Simulation summary

| crystal | symmetry | system | theory | remark | result |
|---|---|---|---|---|---|
| barium molybdenum oxide BaMo3O10 | P2_1/c | Mo_i defect | r2SCAN with HSE06 band edges | - | emission bandwidth at room temperature for electron capture by a center of charge +6 0.60 eV |
| LiEr3Hg2 | Cmmm | - | r2SCAN | 4f levels left out | computed energy band gap 0.00 eV |
| aluminum vanadium oxide AlVO4 | I-4 | N_O defect | r2SCAN with HSE06 band edges | - | number of singly occupied orbitals in the +1 charge state 2; number of singly occupied orbitals in the 0 charge state 1; number of singly occupied orbitals in the -1 charge state 0.00 |
| intermetallic LaAu3In4(001) surface | P4/mmm | terminated by a half layer of Au, with 2 In beneath | r2SCAN | - | Δz of surface Au (positive away from the slab center) -0.45 Å |